Simulation summary

formula & space group & system & method & remark & result \\
\hline
Zr4Fe2Pd2Bi3Sb & C2 & - & r2SCAN+rVV10 & - & volume 20.7 Å³ per atom \\
tungsten zinc selenide (W$_2$ZnSe$_4$) & No. 227 & - & GGA-PBEsol & - & volume 20.4 Å³ per atom \\
Ga$_3$Al$_3$P$_4$As$_2$ & No. 156 & - & GGA-PBEsol & without LO-TO splitting & highest zone-center phonon frequency 457 cm⁻¹ \\
La-In compound La$_7$In & No. 225 & +3% uniaxial strain along [110] & AM05 & - & calculated band gap 0.00 eV \\